4H-SiC, nearest-neighbor v_C–v_C pair, 4H polytype, charge -1, spin 1/2, on the quasi-cubic site of C and the quasi-cubic site of C, about C1 symmetry | DD-PBE0 on HSE06 geometries | total net spin on carbon atoms 0.26 electrons | total net spin on silicon atoms 0.74 electrons